Simulation summary

compound; symmetry; case; functional; result
MnAl2O4 spinel; Fd-3m; -; r2SCAN+U; formation energy E_f of the most favorable swap defect between two different elements 0.62 eV
GdCu4In; #216; -; r²SCAN; magnetic moment per atom 0.00 μB per atom
Er2Rh3Ga5; #72; -; r²SCAN; "ρ 9.48 g/cm3; E_hull (compound itself excluded from the hull) -20 meV/atom; DOS at the Fermi level 0.36 per eV per atom"
Sr2RhTaO6; I4/m; (114) surface; r²SCAN; E_surf 1.66 J/m2
Sr3Ga2P4; C2/c; -; DD-RSH-CAM with spin-orbit coupling; calculated Eg^dir − Eg (DD-RSH-CAM) 0.08 eV
Ag2CuPTe4; #82; O interstitial (O_i); the study of a defect (r2SCAN+rVV10, against HSE06's band edges); "energy of formation of the defect with the Fermi energy at the gap centre, in the growth limit that favours it 1.07 eV; formation energy of the interstitial with the Fermi level at midgap, referenced to the pure element -1.89 eV"
BiCu8In4Al4Te15; #1; -; HSEsol; calculated energy band gap 0.00 eV
Ca4Nb2O9; P21/c; -; r²SCAN; magnetic moment per atom 0.00 μB per atom